formula, system, theory, remark, result
amorphous HfO2 with 6.7 F per nm², "inhibitor layer of aniline (bound by aniline → aniline*), 1.19 nm² cell", rev-vdW-DF2//r2SCAN+rVV10, r2SCAN+rVV10 missed its lab check on layers' densities and losses; one patch of a glass that a learned potential made; the slab has a lower form, incremental reaction energy per molecule from 0 to 0.8 molecules per nm² -1.36 eV; incremental reaction energy per molecule from 0.8 to 1.7 molecules per nm² -1.33 eV; incremental reaction energy per molecule from 1.7 to 2.5 molecules per nm² -1.30 eV; incremental reaction energy per molecule from 2.5 to 3.3 molecules per nm² -0.89 eV; incremental reaction energy per molecule from 3.3 to 4.2 molecules per nm² -0.40 eV
"α-Al2O3(0001) (hydroxylated, 15.3 μ-OH/nm²)", "ordered monolayer of the silanetriol C12H12O3Si (O-H* + R-Si(OH)3 → O-Si(OH)2R* + H2O, R = biphenyl-4-yl)", BEEF-vdW on rev-vdW-DF2 geometries, "not checked against measurements; the silanes aren't cross-linked; a small difference, which magnifies errors", grafting energy per additional molecule between grafting densities of 3.41 and 5.11 nm⁻² (negative = favourable) 4.0 eV
bare Mo(110) slab, "inhibitor layer of methanethiol (bound by MeSH → CH3S* + ½ H2), 1.54 nm² of surface per supercell", rev-vdW-DF2//r2SCAN+rVV10, r2SCAN+rVV10 missed its lab check on layers' densities and losses; its electronic state is in doubt, incremental reaction energy per molecule from 5.2 to 6.5 molecules per nm² -1.70 eV; incremental reaction energy per molecule from 6.5 to 7.2 molecules per nm² -1.28 eV; incremental reaction energy per molecule from 7.2 to 7.8 molecules per nm² -1.13 eV; incremental reaction energy per molecule from 7.8 to 8.5 molecules per nm² 0.05 eV
bare W(110), "ordered monolayer of the thiol C6H5F9S (R-SH → RS* + ½ H2, R = 1H,1H,2H,2H-perfluorohexyl)", rev-vdW-DF2, "not checked against measurements; a small difference, which magnifies errors", grafting energy per additional molecule between grafting densities of 2.36 and 2.83 nm⁻² (negative = favourable) -2.8 eV; grafting energy per additional molecule between grafting densities of 2.83 and 3.54 nm⁻² (negative = favourable) -2.4 eV
methylated amorphous SiO2 with 2.8 × 10¹⁴ Si-CH3/cm² and 1.4 × 10¹⁴ OH/cm² (SiOCH model), "inhibitor layer of bis(dimethylamino)dimethylsilane (bound by SiMe2(NMe2)2 + H* → SiC4H12N* + C2H7N), 1.45 nm² of surface per supercell", optB88-vdW//r2SCAN+rVV10, r2SCAN+rVV10 missed its lab check on layers' densities and losses; another form might fill its gaps; one patch of a glass that a learned potential made; the slab may have a lower form, incremental reaction energy per molecule from 0 to 0.7 molecules per nm² -1.25 eV; incremental reaction energy per molecule from 0.7 to 1.4 molecules per nm² 0.12 eV
bare Cu(111) slab, "inhibitor layer of benzotriazole (bound by benzotriazole → C6H4N3* + ½ H2), 1.48 nm² of surface per supercell", r2SCAN+rVV10, this method missed its lab check on layers' densities and losses, incremental reaction energy per molecule from 0 to 0.7 molecules per nm² -1.03 eV; incremental reaction energy per molecule from 0.7 to 1.3 molecules per nm² -1.19 eV; incremental reaction energy per molecule from 1.3 to 2 molecules per nm² -1.34 eV; incremental reaction energy per molecule from 2 to 2.7 molecules per nm² -1.20 eV; incremental reaction energy per molecule from 2.7 to 3.4 molecules per nm² -1.33 eV; incremental reaction energy per molecule from 3.4 to 4 molecules per nm² -1.55 eV
"TiN (100), bare", "inhibitor layer of pivalic acid (bound by tBuCOOH → C5H9O2* + ½ H2), 1.78 nm² of surface per supercell", optB88-vdW//r2SCAN+rVV10, r2SCAN+rVV10 missed its lab check on layers' densities and losses; its electronic state is in doubt, incremental reaction energy per molecule from 0 to 0.6 molecules per nm² -2.52 eV; incremental reaction energy per molecule from 0.6 to 1.1 molecules per nm² -2.61 eV; incremental reaction energy per molecule from 1.1 to 1.7 molecules per nm² -2.72 eV; incremental reaction energy per molecule from 1.7 to 2.2 molecules per nm² -2.77 eV; incremental reaction energy per molecule from 2.2 to 2.8 molecules per nm² -2.87 eV; incremental reaction energy per molecule from 2.8 to 3.4 molecules per nm² -2.26 eV
unmodified ruthenium (0001), "ordered monolayer of the thiol C7H8S (R-SH → RS* + ½ H2, R = benzyl)", optB88-vdW on rev-vdW-DF2 geometries, "not checked against measurements; a small difference, which magnifies errors", grafting energy per additional molecule between grafting densities of 3.17 and 3.97 nm⁻² (negative = favourable) -2.4 eV; grafting energy per additional molecule between grafting densities of 3.97 and 4.54 nm⁻² (negative = favourable) -1.9 eV
unmodified Cu2O (111) surface, "ordered monolayer of the sulfonic acid C10H5F17O3S (R-SO3H → RSO3* + H*, R = 1H,1H,2H,2H-perfluorodecyl, H* on a surface anion)", optB88-vdW on rev-vdW-DF2 geometries, "not checked against measurements; a non-stoichiometric surface may be more stable; a small difference, which magnifies errors; at one density or more, includes a rearrangement of the surface", grafting energy per additional molecule between grafting densities of 1.61 and 2.15 nm⁻² (negative = favourable) -3.6 eV; grafting energy per additional molecule between grafting densities of 2.15 and 3.23 nm⁻² (negative = favourable) -4.1 eV